Computed values

Task: estimate the DD-RSH-CAM result for trigonal InSiS<sub>3</sub> [P-31m].
Answer: computed bandgap energy 2.5 eV

Q: What does DFT-HSE06 give for orthorhombic TiSe [Pnma]?
A: The formation enthalpy is -1.2 eV atom⁻¹.
As measured, TiSe (phase not stated) has a formation enthalpy of -222 kJ/mol, or -1.15 eV/atom (298.15 K, provisional value, uncertainty 42 kJ/mol, phase homogeneity range uncertain, calorimetry).

Task: estimate the r2SCAN+D4 result for Ca3Al2Te6 [R3].
Answer: directional harmonic mean hole mass ⟨1/m<sub>h</sub>*⟩⁻¹ 1.225 m0

Task: estimate the DFT-PBEsol result for tetragonal Pb<sub>2</sub>InTaO<sub>6</sub> [P4/mmm].
Answer: formation enthalpy -1.9 eV atom⁻¹

Q: What does WC give for rhombohedral Y<sub>2</sub>CS [R3m] ((11-20)-plane biaxial strain: -1.5%)?
A: The computed E<sub>g</sub>^dir is 0.226 eV.

Q: What does DFT-r2SCAN give for SnGe2SiO8 [Cmmm]?
A: The bulk modulus B<sub>0</sub> is 250 GPa.

Q: What does GLLB-SC give for tetragonal ZnTiN<sub>2</sub> [I-42d]?
A: The computed E<sub>g</sub>^dir is 3.980 eV.

Task: estimate the PET-OMAD-S+D3(BJ) (machine-learned potential) result for CsCdSb [P63/mmc].
Answer: VRH shear modulus G 17.19 GPa, Young's modulus (Voigt–Reuss–Hill average) 42.28 GPa, single-crystal elastic constant C11 73.27 GPa, single-crystal elastic constant C12 28.05 GPa, single-crystal elastic constant C13 10.10 GPa and single-crystal elastic constant C33 27.28 GPa

Q: What does DFT-r2SCAN give for tetragonal ordered Cd<sub>0.25</sub>Zn<sub>0.75</sub>S [P-4m2]?
A: The volume is 21 A^3/atom.

Task: estimate the optB86b-vdW result for half-Heusler TiPtGe ((110)-plane biaxial strain: +1.5%).
Answer: volume 18 A^3/atom

Q: What does DFT-PBEsol give for InGa2P3 [I-4m2]?
A: The minimum optical phonon frequency ω<sub>min</sub> at the Γ point (imaginary modes negative) is 71.56 cm-1, the isotropic average of the lattice thermal conductivity tensor at 300 K is 45.34 W/(m·K), the κ<sub>L</sub> (⊥ c, 300 K) is 51.31 W/(m·K) and the average lattice thermal conductivity of the isotopically pure crystal at 300 K is 47.42 W/(m·K).

Task: estimate the DFT-r2SCAN result for Cs2Rb6TeSe3 [Fmm2].
Answer: formation enthalpy -1.2 eV atom⁻¹

Q: What does DFT-PBEsol give for AlVO4 [F-43m]?
A: The effective mass of electrons is 3.35 m0.

Q: What does DFT-PBEsol give for orthorhombic ZrPtCu<sub>2</sub> [Cmcm] (remark: without LO-TO splitting)?
A: The maximum zone-center phonon frequency (no LO-TO splitting) is 228 cm-1.

Q: What does SCAN+rVV10 give for trigonal GeSi<sub>5</sub> [P3m1] ((0001)-plane biaxial strain: -0.75%)?
A: The computed bandgap energy is 0.7 eV.

Task: estimate the ωB97X result for rhombohedral ordered Mg<sub>0.5</sub>Zn<sub>0.5</sub>Se [R-3m] (-3.6% (10-10) biaxial strain, out-of-plane dimension fixed).
Answer: computed bandgap energy 5.5 eV

Task: estimate the DFT-HSE06 result for Sr2Bi2O7 [Imma] (+1% biaxial strain in the (010) plane, other dimensions held).
Answer: computed bandgap energy 1.7 eV

Task: estimate the PET-OMAD-S (machine-learned potential) result for tetragonal TiNbCu<sub>3</sub>Al<sub>3</sub> [P4mm] (remark: without LO-TO splitting).
Answer: maximum zone-center phonon frequency (no LO-TO splitting) 339 cm-1

Task: estimate the MACE-MPA-0 (machine-learned potential) result for orthorhombic AuPdAgIn [Pmmm].
Answer: volume 18 A^3/atom

Task: estimate the DFT-HSE06 result for NiAlGe [F-43m] (+2.4% uniaxial strain along [110], other dimensions held) (remark: without LO-TO splitting).
Answer: maximum zone-center phonon frequency (no LO-TO splitting) 282 cm-1

Task: estimate the DFT-PBEsol result for Ca4Se3Te [I4/mmm].
Answer: directional harmonic mean hole mass ⟨1/m<sub>h</sub>*⟩⁻¹ 0.356 m0, VRH shear modulus G 31.68 GPa, Young's modulus (Voigt–Reuss–Hill average) 77.99 GPa, single-crystal elastic constant C11 109.6 GPa and single-crystal elastic constant C12 16.97 GPa

Q: What does DFT-PBEsol give for rhombohedral ordered HgS<sub>0.2</sub>Se<sub>0.6</sub>Te<sub>0.2</sub> [R3m] (remark: metallic, and in good metals electrons carry most of the heat; the lattice part leaves out scattering by electrons, so may be too high)?
A: The minimum optical phonon frequency ω<sub>min</sub> at the Γ point (imaginary modes negative) is 15.33 cm-1, the isotropic average of the lattice thermal conductivity tensor at 300 K is 0.626 W/(m·K), the κ<sub>L</sub> (⊥ c, 300 K) is 0.660 W/(m·K) and the average lattice thermal conductivity of the isotopically pure crystal at 300 K is 0.627 W/(m·K).

Task: estimate the WC result for tetragonal Si<sub>7</sub>C [P-4m2].
Answer: DOS within ~0.2 eV of E<sub>F</sub> 0.047 states/eV per atom

Task: estimate the DFT-r2SCAN result for cubic Sr<sub>2</sub>Rh [Fm-3m].
Answer: formation enthalpy -0.1 eV atom⁻¹

Task: estimate the DFT-PBEsol result for hexagonal TiSiC<sub>2</sub> [P6<sub>3</sub>mc] (at the lattice parameters of HfSiC<sub>2</sub>).
Answer: computed bandgap energy 1.1 eV

Q: What does MACE-MPA-0 (machine-learned potential) give for Cu3Ti-type Cu<sub>3</sub>Sn (-3.6% (010) biaxial strain, out-of-plane dimension fixed)?
A: The ΔE vs. the undeformed cell is 32.59 meV per atom and the mean in-plane stress (negative in compression) is -11.28 GPa.

Task: estimate the OFR2 result for orthorhombic Pd<sub>3</sub>Pt<sub>3</sub>Cu<sub>2</sub> [Immm].
Answer: volume 14 A^3/atom

Q: What does DFT-HSE06 give for monoclinic MgGa<sub>2</sub>Se<sub>2</sub>Te<sub>2</sub> [C2]?
A: The computed bandgap energy is 2.3 eV.

Task: estimate the DFT-HSE06 result for cubic MgLiCuZn [F-43m] (remark: without LO-TO splitting).
Answer: maximum zone-center phonon frequency (no LO-TO splitting) 343 cm-1

Q: What does M06 give for trigonal SrAl<sub>2</sub>C<sub>2</sub> [P-3m1] ((0001)-plane biaxial strain: +1%)?
A: The computed bandgap energy is 1.9 eV.

Task: estimate the DFT-PBEsol result for tetragonal GePdNi<sub>2</sub>Si<sub>2</sub> [P4mm] (at the lattice parameters of PtPdNi<sub>2</sub>Si<sub>2</sub>).
Answer: c-axis resistivity–mean free path product 9.273 10⁻¹⁶ Ω m²

Q: What does DFT-HSE06 give for orthorhombic SrYAl<sub>2</sub> [Amm2] (remark: doubtful: it relaxed to a cell whose proportions differ from the given one's by over 8%)?
A: The formation enthalpy is -0.3 eV atom⁻¹.